DFT results

crystal  system  theory  remark  result
isolated slab with 8 metal-atom layers built from bulk ferroelectric Pca21 Hf₀.₅Zr₀.₅O₂ in the (101) orientation  polar c axis, alternating Hf/Zr planes, 1 × (F⁻ added to the positive face, O → F on the negative face) per 37 Å² surface cell  r2SCAN+rVV10  not checked against measurements  mean bond length in cation plane 7 from the P+ surface 2.137 angstrom; mean bond length in cation plane 8 from the P+ surface 2.055 angstrom
slab model of the tetragonal HfO₂ (112) surface (P42/nmc, free-standing, 8 cation layers)  (a, b, c) = (3.6, 3.6, 5.2) Å for indexing, 2:1 F-for-O exchange on both faces, 2 O replaced per face per 36 Å² cell  r2SCAN+rVV10  not checked against measurements; it may have no barrier to the lower form; only metastable  average bond distance in metal layer 7 counting from the face with the higher vacuum energy 2.130 angstrom; average bond distance in metal layer 8 counting from the face with the higher vacuum energy 2.015 angstrom